Calculated properties

full matrix elements in PBEsol, on HSE06's bands predicts that cadmium metagermanate ilmenite (R-3, rhombohedral) (carriers: electrons) has an electron mobility from full matrix elements of 310 cm²/(V s).
full matrix elements in PBEsol, on HSE06's bands gives nordenskiöldine (CaSn(BO3)2) (carriers: electrons) an electron mobility from full matrix elements of 36 cm²/(V s).